DFT results

| Crystal | Space group | System | Method | Mean interatomic distance between tellurium and its 3 nearest neighbouring atoms [Å] | Mean interatomic distance between selenium and its 3 nearest neighbouring atoms [Å] |
|---|---|---|---|---|---|
| CuPdSe₂Te₂ | P2 | 4/4 superlattice | r2SCAN | 2.709 | 2.480 |